With r2SCAN with spin–orbit coupling, we obtain for Co2 Fe8 Si1 in C2/m a Si orbital moment for magnetization along the b axis of -0.003 μB, an orbital magnetic moment of cobalt with spins along [−0.29 0 1] of 0.072 μB and an orbital magnetic moment of silicon with spins along [−0.29 0 1] of -0.002 μB.
Calculations on Co1 F2 O2 in P2/c with r2SCAN+U+rVV10 yield an EFG asymmetry parameter η at the Co site of 0.02.
Calculations on Cr1 Cu4 Se4 in I-42m with r2SCAN with spin–orbit coupling yield an orbital moment per Cr atom (M ∥ c) of -0.023 μB and a Cr orbital magnetic moment (spin quantization axis along a) of -0.023 μB.
With r2SCAN with spin–orbit coupling, we obtain for Co1 Nb1 Te2 in P21/c a magnetocrystalline anisotropy constant of 0.61 MJ/m³ and a MAE of 0.34 meV per magnetic atom.
With r2SCAN+rVV10 and r2SCAN, we obtain for defect chalcopyrite cadmium indium selenide a hole polaron effective mass of 0.80 m0.
With r2SCAN with HSE06 band edges, we obtain for a gadolinium dopant on a gallium site (Gd_Ga) in ordered Ga0.5Al0.5P in P-4m2 (in the growth that favours it most) a formation energy (charge 0, Fermi level at VBM) of 2.30 eV.
With r2SCAN with spin–orbit coupling, we obtain for B1 Hf1 Ni1 Ru2 in P4/mmm an orbital moment per Hf atom (M ∥ c) of -0.007 μB, an orbital moment per Ni atom (M ∥ c) of 0.014 μB, an orbital moment per Ru atom (M ∥ c) of 0.010 μB, a Ni orbital magnetic moment (spin quantization axis along a) of 0.005 μB and a Ru orbital magnetic moment (spin quantization axis along a) of 0.018 μB.
Calculations on Ba3 Pt4 Zn4 in I-43m with r2SCAN meta-GGA yield an electric field gradient (EFG) Vzz at platinum nuclei of -27.9 ×10²¹ V/m² and an EFG asymmetry parameter η at the Pt site of 0.00.
With r2SCAN meta-GGA, we obtain for a neutral Pm vacancy in PmTh2Pd in Cmcm (Pm-rich) (remark: ends as Th on Pm's site beside a vacancy of Th) a ΔM_tot (excluding 4f moments) of 0.0 μB.
Calculations on Au2 Cr1 Pd5 in I4/mmm with r2SCAN with spin–orbit coupling yield an orbital moment per Cr atom (M ∥ c) of 0.022 μB, an orbital moment per Au atom (M ∥ c) of 0.003 μB, a Cr orbital magnetic moment (spin quantization axis along a) of 0.046 μB and an Au orbital magnetic moment (spin quantization axis along a) of 0.001 μB.
With r2SCAN with HSE06 band edges, we obtain for a calcium antisite on the hafnium site (Ca_Hf) in Ca2 Hf1 O4 in Pbam (remark: further charges may be stable) an E_ZPL (electron capture, initial charge -1) of 3.82 eV, an E_rel (e⁻ capture at q = -1) of 0.89 eV, a S (Huang–Rhys, lower bound) for e⁻ capture at q = -1 of 15.9, a classical nonradiative multiphonon (NMP) barrier for electron capture in charge state -1 of 2.43 eV, a PL band maximum ħω_max for radiative capture of a CBM electron in charge state -1 of 2.93 eV and a PL band width W(300 K) for electron capture by the -1 state of 0.59 eV.
With r2SCAN meta-GGA, we obtain for In1 Ir2 Mg2 Rh1 Y3 in Amm2 an electric field gradient (EFG) Vzz at iridium nuclei of 18.9 ×10²¹ V/m², an EFG asymmetry parameter η at the Ir site of 0.66, a magnitude of the Ir quadrupole coupling constant of 372 MHz and a max. NQR freq. (Ir) of 199 MHz.
With r2SCAN with spin–orbit coupling, we obtain for Co9 Nb1 Ta2 in R-3m a magnetocrystalline anisotropy constant of 0.35 MJ/m³, a MAE of 0.034 meV per magnetic atom, an anisotropy field of 1.9 T, a magnetic hardness parameter of 1.45 and a theoretical (BH)_max of 41 kJ/m³.
With HSE06 with spin–orbit coupling, we obtain for electrons in Mg2TeS in I-42d a Seebeck coefficient at 900 K and a carrier concentration of 1e+18 cm⁻³ of -516 μV K⁻¹, a Seebeck coefficient at 900 K and a carrier concentration of 1e+19 cm⁻³ of -327 μV K⁻¹ and a Seebeck coefficient at 900 K and a carrier concentration of 1e+20 cm⁻³ of -186 μV K⁻¹.
Calculations on CrPd5 in P-62m with r2SCAN with spin–orbit coupling yield a magnetocrystalline anisotropy constant of -0.058 MJ/m³ and a MAE of -0.032 meV per magnetic atom.
With r2SCAN meta-GGA, we obtain for Ba1 Cu1 Ni2 in R3m a T_MFA of 186 K, a paramagnetic Curie–Weiss temperature of 185 K and a width of the magnon spectrum of 525 meV.
Calculations on positive charge carriers (holes) in Sb2 Sr1 Zn1 in Pnma with r2SCAN with spin–orbit coupling (remark: The undoped crystal's own electrons and holes change the coefficient by 10 μV/K or more up to 10²⁰ per cm³ at 300 K, up to 10²⁰ at 600 K and up to 10²¹ at 900 K, and the second set's often at heavier doping and lower temperature too. Those values, of which some even have their sign reversed, hang on the overlap, and on giving electrons and holes the same relaxation time. r2SCAN can close a real gap) yield a Seebeck coefficient at 900 K and a carrier concentration of 1e+20 cm⁻³ of 5 μV K⁻¹.
With r2SCAN meta-GGA, we obtain for Au1 Cu1 Mg1 Rh1 in Pmmm a magnitude of the Au quadrupole coupling constant of 313 MHz and a max. NQR freq. (Au) of 158 MHz.
Calculations on a silicon dopant on a nitrogen site (Si_N) in orthorhombic tantalum(V) nitride (site 8f at 0 0.31 0.07, in equilibrium with the phases into which the crystal would decompose) with r2SCAN with HSE06 band edges yield a formation energy (charge +3, Fermi level at VBM) of -0.61 eV.
With r2SCAN shifted to the HSE06 gap, we obtain for Ce2 Li3 Pu1 S6 in C2/m a refractive index at 589 nm nearly normal to the ab plane of 2.19, a principal refractive index at 589 nm (4° from a) of 2.36 and a real part of the refractive index for E ∥ b at 589 nm of 2.41.
Calculations on Fe1 Zn2 Zr1 in Cmcm with r2SCAN with spin–orbit coupling yield a Zr orbital moment for magnetization along the b axis of -0.015 μB and a Fe orbital moment for magnetization along the b axis of 0.056 μB.
With r2SCAN with spin–orbit coupling, we obtain for Co2 Mn1 Sc2 in Immm an orbital moment per Mn atom (M ∥ c) of 0.019 μB, a Sc orbital magnetic moment (spin quantization axis along a) of -0.007 μB and a Mn orbital magnetic moment (spin quantization axis along a) of 0.005 μB.
Calculations on Pt1 Zn2 in Pnma with r2SCAN meta-GGA yield an electric field gradient (EFG) Vzz at platinum nuclei of -8.59 ×10²¹ V/m² and an EFG asymmetry parameter η at the Pt site of 0.30.
Calculations on Li2 O3 Ta1 in C2/m with r2SCAN shifted to the HSE06 gap yield a direct optical absorption coefficient α at λ = 589 nm of 13 per μm.
Calculations on the 193Ir Mössbauer spectrum of La2Mg4IrPd in Amm2 with r2SCAN meta-GGA yield a quadrupole splitting ΔEQ of Ir of 4.71 mm/s, an electric field gradient (EFG) Vzz at iridium nuclei of 26.6 ×10²¹ V/m² and an EFG asymmetry parameter η at the Ir site of 0.98.
Calculations on an iron dopant on a silicon site (Fe_Si) in barium metasilicate (BaSiO3) in P212121 with r2SCAN with HSE06 band edges yield a triple acceptor level (2-/3-) below Ec of 0.19 eV.
Calculations on electrons in WMoSe4 in P-3m1 with r2SCAN with spin–orbit coupling (remark: The undoped crystal's own electrons and holes change the coefficient by 10 μV/K or more up to 10¹⁸ per cm³ at 900 K, and the second set's often at heavier doping and lower temperature too. Those values hang on the gap, and on giving electrons and holes the same relaxation time. r2SCAN usually makes a gap too narrow. HSE06 gives these bands a gap of 1.31 eV) yield a maximum power factor divided by relaxation time at 300 K of 16 ×10¹⁰ W/(m K² s), a maximum power factor divided by relaxation time at 600 K of 37 ×10¹⁰ W/(m K² s) and a maximum power factor divided by relaxation time at 900 K of 55 ×10¹⁰ W/(m K² s).
With r2SCAN meta-GGA, we obtain for Ir2 Rh1 Zn8 in Immm an electric field gradient (EFG) Vzz at iridium nuclei of -20.4 ×10²¹ V/m², an EFG asymmetry parameter η at the Ir site of 0.99, a magnitude of the Ir quadrupole coupling constant of 402 MHz and a max. NQR freq. (Ir) of 231 MHz.
Calculations on positive charge carriers (holes) in Ga2 Se4 Te1 in I4/m with HSE06 with spin–orbit coupling yield a Seebeck coefficient at 600 K and a carrier concentration of 1e+18 cm⁻³ of 704 μV K⁻¹, a Seebeck coefficient at 600 K and a carrier concentration of 1e+19 cm⁻³ of 506 μV K⁻¹, a Seebeck coefficient at 600 K and a carrier concentration of 1e+20 cm⁻³ of 313 μV K⁻¹ and a Seebeck coefficient at 600 K and a carrier concentration of 1e+21 cm⁻³ of 150 μV K⁻¹.
Measurements on MgCu2 (Fd-3m) find a Debye temperature of 336 K (C15, from elastic constants). Calculations on MgCu2 in Fd-3m with PBE+D3 yield a longitudinal sound speed of 5.25 km s⁻¹, a transverse elastic wave velocity of 2.73 km s⁻¹ and a θD of 379 K.
With r2SCAN+rVV10 shifted to the HSE06 gap, we obtain for K1 P1 Se5 Ti1 in C2/m a direct optical absorption coefficient α at λ = 589 nm of 16 per μm.
With HSE06 with spin–orbit coupling, we obtain for positive charge carriers (holes) in Cl6 In1 Na3 in P-31c (remark: The holes are so heavy that they may hop rather than move in bands, which the calculation assumes) a Seebeck coefficient at 300 K and a carrier concentration of 1e+18 cm⁻³ of 807 μV K⁻¹, a Seebeck coefficient at 300 K and a carrier concentration of 1e+19 cm⁻³ of 608 μV K⁻¹, a Seebeck coefficient at 300 K and a carrier concentration of 1e+20 cm⁻³ of 410 μV K⁻¹ and a Seebeck coefficient at 300 K and a carrier concentration of 1e+21 cm⁻³ of 213 μV K⁻¹.